Calculated properties

According to r2SCAN, RbCuMnTeS in C2221 (remark: not the ground state) has a formation enthalpy of -0.9 eV per atom.
According to r2SCAN, ZrHf3N4 in P63/mmc has a formation enthalpy of -2.0 eV per atom.
At the r2SCAN level, Bi3Sc9C2N in P-3m1 shows a formation enthalpy of -0.9 eV per atom.
At the rSCAN level, TiW2HfO8 in Cmm2 (remark: doubtful: it includes the strain energy of another functional's geometry) shows a formation enthalpy of -2.7 eV per atom.
According to HSE06, RbPtO6I in P312 has a formation enthalpy of -0.7 eV per atom.
According to PBEsol, SnNb3Hf3Si in R-3 has a formation enthalpy of -0.3 eV per atom.
According to r2SCAN, InSb3Se6 in P21/m (remark: doubtful: it includes the strain energy of another functional's geometry) has a formation enthalpy of -0.4 eV per atom.
According to LDA, Ni2TaS3 in P21/m (remark: doubtful: it includes the strain energy of another functional's geometry) has a formation enthalpy of -0.8 eV per atom.
At the SevenNet-0 (machine-learned potential) level, CuZn in Fd-3m shows a formation enthalpy of -0.1 eV per atom. Measurements on CuZn (Pm-3m) find a formation enthalpy of -24.1 kJ/mol (ordered).
At the r2SCAN level, BiLa2S in R-3m shows a formation enthalpy of -1.8 eV per atom.
According to r2SCAN, Nb2Ta in Cmmm has a formation enthalpy of 0.0 eV per atom.
According to vdW-DF2, Zn2HgMgTeSe3 in P1 (remark: doubtful: it includes the strain energy of another functional's geometry) has a formation enthalpy of -0.6 eV per atom.
According to r2SCAN-L, Ir2HfMg in Fm-3m has a formation enthalpy of -0.9 eV per atom.
According to HSE06, GaIr3Sc2 in P-3m1 (remark: doubtful: it includes the strain energy of another functional's geometry) has a formation enthalpy of -1.1 eV per atom.
At the PBEsol level, Al4CrMn3B4 in Cm shows a formation enthalpy of -0.4 eV per atom.
According to r2SCAN, AuCu5AgIn2 in Cm has a formation enthalpy of 0.0 eV per atom.
According to PBEsol, Cs2SnBrCl3I2 in Fmm2 has a formation enthalpy of -1.4 eV per atom.
At the PET-MAD-S 1.6 (machine-learned potential) level, RuTaHf2 in P4/mmm shows a formation enthalpy of -0.4 eV per atom.
According to LDA, AuHS in Aem2 (remark: doubtful: it includes the strain energy of another functional's geometry) has a formation enthalpy of -0.2 eV per atom.
According to r2SCAN, potassium dichloroiodate (KICl2) in C2/c has a formation enthalpy of -1.3 eV per atom.
According to PBEsol, Cs2Rb2Na8AsP3 in Fmm2 has a formation enthalpy of -0.3 eV per atom.
At the PBEsol level, Al6Mo2TiSc7 in C2 shows a formation enthalpy of -0.4 eV per atom.
According to HSE06, BiPtAs in P213 (remark: doubtful: it includes the strain energy of another functional's geometry) has a formation enthalpy of -0.5 eV per atom.
At the r2SCAN level, HfTiVTa2C5 in Pm shows a formation enthalpy of -0.8 eV per atom.
At the N12 level, Cu2CeMg in P63/mmc (remark: doubtful: it includes the strain energy of another functional's geometry) shows a formation enthalpy of -0.1 eV per atom.
According to MACE-MPA-0 (machine-learned potential), NaGeBiTe3 in P3m1 has a formation enthalpy of -0.4 eV per atom.
At the HSE06 level, Pd2GeSi in P21 (remark: doubtful: it includes the strain energy of another functional's geometry) shows a formation enthalpy of -0.5 eV per atom.
At the r2SCAN+rVV10 level, In16Au2Ag3Ni3 in I222 (remark: doubtful: it includes the strain energy of another functional's geometry) shows a formation enthalpy of -0.1 eV per atom.
At the HSE06 level, AgGdMg in P-62m (remark: not the ground state; doubtful: it includes the strain energy of another functional's geometry) shows a formation enthalpy of -0.2 eV per atom.
According to vdW-DF-C09, AlB6N4P3 in R3m (remark: doubtful: it includes the strain energy of another functional's geometry) has a formation enthalpy of -0.7 eV per atom.
According to MS1, TiMn2AgLiSe6 in P312 (remark: doubtful: it includes the strain energy of another functional's geometry) has a formation enthalpy of -0.8 eV per atom.
At the PET-MAD-S 1.6 (machine-learned potential) level, In4AgCu3Te8 in R3m shows a formation enthalpy of -0.3 eV per atom.